Calculations on vacancy-assisted Rh migration in cubic Ag [Fm-3m] (on the Ag sublattice, in a pair with one Ag vacancy) with r2SCAN yield a QTAIM charge of Rh in the ground-state configuration of -0.24 e, a m_Rh, lowest-energy state of 0 μ_B, a relaxation volume in the lowest-energy state of -10.1 Å³ and a shortest Rh-Ag distance in the lowest-energy state of 2.86 Å.

Calculations on one additional Rh atom in an H-free amorphous SiOC network with 9% C (net charge +1, mean of the cells) with r2SCAN (remark: the glass is a bond-switching model) yield a Q_Bader(Rh) at the initial minimum of the migration path of 0.13 e, a total magnetisation at the starting point of the migration path of 0.7 μ_B, a first-neighbor distance of Rh at the starting point of the migration path of 2.15 Å and a glass strain energy at the initial minimum of the migration path of 3.13 eV.